Compound & Case & Theory & Remark & Vertical electron affinity [eV] & Adiabatic electron affinity (AEA) [eV] & E(neutral) − E(anion) at the anion's equilibrium geometry [eV] \\
\hline
gaseous HfS & name: hafnium monosulfide & r2SCAN-D4//ωB97X-D3(BJ) & not checked against measurements; includes a large, rough spin-orbit shift & 1.47 & 1.54 & 1.68 \\